orthorhombic CdSi (Cmcm); r2SCAN; calculated density 5.202 g/cm^3; nearest-neighbor distance averaged over all atoms 2.483 Å; a-axis length 4.620 Å; unit-cell parameter b 10.22 Å; cell parameter along the c axis 3.801 Å; mean bond length between the Cd site and its 6 nearest neighbours 3.001 Å
cubic MgLaAuGa (F-43m); r2SCAN; calculated density 7.835 g/cm^3; nearest-neighbor distance averaged over all atoms 3.093 Å; a-axis length 7.143 Å; mean bond length between the Mg site and its 8 nearest neighbours 3.093 Å
In2AlGaSe6 (P1); HSE06; calculated density 4.745 g/cm^3; nearest-neighbor distance averaged over all atoms 2.413 Å; a-axis length 6.817 Å; unit-cell parameter b 6.920 Å; cell parameter along the c axis 7.058 Å; average nearest-neighbor distance around Al (CN = 4) 2.408 Å
triclinic Hf4Pt4ZnHg3 (P-1); r2SCAN; calculated density 16.27 g/cm^3; nearest-neighbor distance averaged over all atoms 2.719 Å; a-axis length 4.927 Å; unit-cell parameter b 7.182 Å; cell parameter along the c axis 7.184 Å; average nearest-neighbor distance around Zn (CN = 12) 2.949 Å
tetragonal LaYNb4Ru6 (I4/mmm); r2SCAN; calculated density 9.457 g/cm^3; nearest-neighbor distance averaged over all atoms 2.740 Å; a-axis length 4.474 Å; cell parameter along the c axis 21.16 Å; average nearest-neighbor distance around Y (CN = 14) 3.238 Å; average nearest-neighbor distance around La (CN = 14) 3.239 Å
rhombohedral SrGeS2 (R-3m); r2SCAN; calculated density 3.892 g/cm^3; nearest-neighbor distance averaged over all atoms 2.843 Å; a-axis length 4.080 Å; cell parameter along the c axis 19.92 Å; mean bond length between the Ge site and its 6 nearest neighbours 2.802 Å
hexagonal YSeF (P-6m2); r2SCAN+D3(BJ); calculated density 5.735 g/cm^3; nearest-neighbor distance averaged over all atoms 2.535 Å; average nearest-neighbor distance around Y (CN = 3) 2.286 Å
monoclinic LuBrI2 (P21/m); r2SCAN; calculated density 5.338 g/cm^3; nearest-neighbor distance averaged over all atoms 2.942 Å; a-axis length 8.567 Å; unit-cell parameter b 3.925 Å; cell parameter along the c axis 10.11 Å; lattice parameter β (conventional cell) 111.5 °
Hf3VCN3 (Pmmm); PBEsol; calculated density 12.06 g/cm^3; nearest-neighbor distance averaged over all atoms 2.204 Å; a-axis length 3.150 Å; unit-cell parameter b 4.471 Å; cell parameter along the c axis 6.264 Å; mean bond length between the V site and its 6 nearest neighbours 2.205 Å
CaIn2Ga2 (P-3m1); r2SCAN; calculated density 5.360 g/cm^3; nearest-neighbor distance averaged over all atoms 2.797 Å; a-axis length 4.617 Å; cell parameter along the c axis 6.866 Å; mean bond length between the Ga site and its 7 nearest neighbours 2.944 Å
monoclinic Ta2Rh3Au (Pm); r2SCAN; calculated density 15.41 g/cm^3; nearest-neighbor distance averaged over all atoms 2.661 Å; average nearest-neighbor distance around Rh (CN = 12) 2.786 Å; average nearest-neighbor distance around Au (CN = 12) 2.839 Å
CaPdZnGa (R3m); r2SCAN; calculated density 5.641 g/cm^3; nearest-neighbor distance averaged over all atoms 2.648 Å; a-axis length 4.359 Å; cell parameter along the c axis 15.11 Å; mean bond length between the Zn site and its 10 nearest neighbours 2.873 Å
cubic Cs2KAlCl6 (Fm-3m); r2SCAN; calculated density 2.999 g/cm^3; nearest-neighbor distance averaged over all atoms 2.690 Å; a-axis length 10.64 Å; mean bond length between the Al site and its 6 nearest neighbours 2.337 Å
rhombohedral PbGe8C (R3m); r2SCAN; calculated density 5.970 g/cm^3; nearest-neighbor distance averaged over all atoms 2.355 Å; a-axis length 3.959 Å; cell parameter along the c axis 49.20 Å; mean bond length between the Pb site and its 4 nearest neighbours 2.642 Å
monoclinic Pb5GeSe6 (C2/m); r2SCAN; calculated density 7.739 g/cm^3; nearest-neighbor distance averaged over all atoms 2.962 Å; a-axis length 7.476 Å; unit-cell parameter b 12.91 Å; cell parameter along the c axis 7.459 Å; lattice parameter β (conventional cell) 109.4 °
orthorhombic Ti2TaSn (Ama2); r2SCAN; calculated density 9.075 g/cm^3; nearest-neighbor distance averaged over all atoms 2.686 Å; a-axis length 5.221 Å; unit-cell parameter b 7.586 Å; cell parameter along the c axis 7.307 Å; mean bond length between the Ta site and its 14 nearest neighbours 3.043 Å
trigonal PtAl (P3m1); r2SCAN; calculated density 12.17 g/cm^3; nearest-neighbor distance averaged over all atoms 2.543 Å; a-axis length 2.918 Å; cell parameter along the c axis 12.33 Å; mean bond length between the Pt site and its 12 nearest neighbours 2.800 Å; vs experiment: PtAl (P213): density = 12.8 g/cm³ (X-ray)
rhombohedral Sb4AlN5 (R3m); r2SCAN; calculated density 5.086 g/cm^3; nearest-neighbor distance averaged over all atoms 2.069 Å; a-axis length 3.221 Å; cell parameter along the c axis 63.68 Å; mean bond length between the Sb site and its 4 nearest neighbours 2.399 Å
B2 TiAl; r2SCAN; calculated density 3.895 g/cm^3; nearest-neighbor distance averaged over all atoms 2.747 Å; a-axis length 3.172 Å; minimum Al–neighbor distance d_min 2.747 Å; vs experiment: TiAl (P4/mmm): density = 3.76 g/cm³
tetragonal Na3LiTe2 (P-4m2); r2SCAN; calculated density 3.065 g/cm^3; nearest-neighbor distance averaged over all atoms 3.061 Å; a-axis length 5.022 Å; cell parameter along the c axis 7.113 Å; mean bond length between the Te site and its 8 nearest neighbours 3.078 Å
spinel ZnSc2O4; r2SCAN; calculated density 4.383 g/cm^3; nearest-neighbor distance averaged over all atoms 2.046 Å; a-axis length 8.727 Å; mean bond length between the Zn site and its 4 nearest neighbours 2.022 Å
trigonal Hf2TiSe6 (P-3m1); r2SCAN+D3(BJ); calculated density 6.719 g/cm^3; nearest-neighbor distance averaged over all atoms 2.630 Å; a-axis length 3.690 Å; cell parameter along the c axis 18.41 Å; mean bond length between the Se site and its 3 nearest neighbours 2.630 Å
ZnCd2Al2Se6 (P1); r2SCAN; calculated density 4.668 g/cm^3; nearest-neighbor distance averaged over all atoms 2.430 Å; a-axis length 7.132 Å; unit-cell parameter b 7.145 Å; cell parameter along the c axis 7.736 Å; average nearest-neighbor distance around Zn (CN = 4) 2.465 Å
hexagonal LaTiSi3 (P63/mmc); r2SCAN; calculated density 4.660 g/cm^3; nearest-neighbor distance averaged over all atoms 2.596 Å; a-axis length 6.153 Å; cell parameter along the c axis 5.891 Å; mean bond length between the Ti site and its 8 nearest neighbours 2.693 Å